Calculated properties

* TiN(001)/a-ZrO2/TiN(001) MIM structure with 5.2 added oxygen atoms per nm², Zr atom (bonded to 5 O at 2.08 to 2.18 Å, 1 F at 2.24 Å and 1 N at 2.73 Å; bonded to the added F; 2.7 Å into the amorphous ZrO2 from the electrode's outer plane) at F on O's site (1.9 Å into the amorphous ZrO2 from the electrode's outer plane) in a stack: PBEsol ΔSCF on r2SCAN geometries (remark: atoms' shifts narrowly missed their lab check; one small model of the interface; a final state screened by an electron from the metal, up to 1 eV under the poorly screened one) XPS binding-energy shift of Zr 3d from the same atom's defect-free value 0.16 eV, Zr 3d core-level shift in the initial-state approximation, with respect to the same atom in the absence of the defect 0.26 eV, final-state term of ΔEB(Zr 3d) relative to the same atom in the defect-free model -0.10 eV
* monoclinic HfO2 [P21/c], Al on Hf's site next to Zr on Hf's site, charge -1, atom: Zr with 7 O at 2.04 to 2.33 Å, part of the defect: PBEsol ΔSCF on r2SCAN geometries (remark: such values missed their lab check, which had only other elements) Zr 3d core-level shift with respect to Zr_Hf in the 0 charge state -0.09 eV